DFT results

A (11-20)-oriented surface of ordered In0.5Al0.5N in R3m, #160 (t_film = 6.6 Å) was studied in GGA-PBEsol, where its VBM depth below vacuum equals 5.3 eV.
Within GGA-PBEsol, Fe3Co in R-3m, #166 is found to have a N(E) within ~0.4 eV of E_F of 0.817 states/eV per atom, a near-E_F spin polarization of -8.31 % and a largest atomic spin magnetic moment of 2.413 μB.
A neutral Cd self-interstitial in ScCd3 in P6_3/mmc, #194 (supercell of 24 atoms) was studied in DFT-LDA, where its N(E) within ~0.4 eV of E_F equals 0.532 states/eV per atom.
Within RPBE+SOC, a (010)-oriented surface of V3Ga in Cmmm, #65 (t_film = 6.2 Å) is found to have a work function Φ of 4.4 eV.
An ultrathin sheet of MnReS4 in P-1, #2 (1-layer) was studied in vdW-DF-C09, where its VBM depth below vacuum equals 5.9 eV.
Neutral Ga on the P site (next to 3 Ga and 1 In) in ordered In0.5Ga0.5P in Pmn2_1, #31 (-2.25% biaxial strain in the (001) plane, 32-atom supercell) was studied in GGA-PBE, where its mean radial displacement of the defect's first coordination shell (positive outward) equals 0.054 Å and its largest host-atom relaxation distance equals 0.232 Å.
ordered Sn0.75Si0.25 in P-4m2, #115 was studied in GGA-PBE, where its incompressibility equals 44 GPa.
Within DFT-LDA, an In dopant on a Ge site (site 2 of 2) in ordered Ge0.75Si0.25O2 in C2, #5 (site fraction 1/6) is found to have a net magnetic moment of the simulation cell (spin only) of 1 μB and a largest atomic spin magnetic moment of 0.418 μB.
Pb substituting for Ga in Ga4Sb3P in P-43m (1 in 16) was studied in GGA-PBEsol, where its N(E) within ~0.4 eV of E_F equals 0.129 states/eV per atom.
Within GGA-PBEsol, WN in P6_3mc, #186 is found to have a ΔE_f of -0.2 eV atom⁻¹. As measured, WN (δ, WC-type, P-6m2) has a formation enthalpy of -24.5 kJ/mol (298 K).
Within DFT-LDA, Y2In2AlN5 in Imm2, #44 is found to have a m_e* of 0.20 m_0.
Within DFT-LDA, a (111)-oriented surface of Li2O in Fm-3m, #225 (t_film = 15.9 Å) is found to have a VBM depth below vacuum of 4.4 eV.
Within GGA-PBE, an ultrathin sheet of B2CTe (remark: doubtful) is found to have a N(E) within ~0.4 eV of E_F of 0.235 states/eV per atom.
An ultrathin sheet of InS in R3m, #160 (1-layer) was studied in HSE06@PBE, where its electron affinity χ equals 4.3 eV.
Within r²SCAN, a neutral Si vacancy in Zr2CSi in Pmc21 (32-atom cell, from the pure elements) (remark: doubtful: it includes the strain energy of another functional's geometry) is found to have an energy of formation of 1.0 eV.
Within GGA-PBE, a (110)-oriented surface of Al3PN2 in Cmc2_1, #36 (t_film = 15.1 Å) is found to have a surface energy of 1.2 J/m2.